Calculated properties

compound & symmetry & system & functional & remark & result \\
\hline
Cs2PbZn2S4 & C2/m & -0.8% biaxial strain in the (001) plane & r²SCAN & - & electron effective mass 0.50 electron masses \\
Zr2PtNi & Amm2 & - & PET-OMat-S (machine-learned potential) & - & volume 18.1 Å³ per atom \\
monoclinic Hg$_3$Cd$_3$TeS$_3$Se$_2$ & Cm & - & HSE & - & calculated band gap 0.48 eV \\
orthorhombic In$_4$AgLiSr$_2$Si$_2$ & Amm2 & - & r²SCAN & doubtful: the result may have an error that comes from the set-up or the analysis & mean distance from the Si site to its first shell of neighbours 2.739 Å \\
ZrSe & P-62m & - & r²SCAN & - & bulk modulus 104 GPa \\
indium gallium aluminum phosphide (In₅GaAlP₇) & R3m & - & HSE & - & calculated smallest direct gap 1.474 eV \\
Zr4Mo4SiGe3 & Pm & - & HSE & - & volume 17.1 Å³ per atom \\
triclinic CH$_7$In$_3$O & P$\bar{1}$ & - & MGGAC & - & calculated smallest direct gap 2.258 eV \\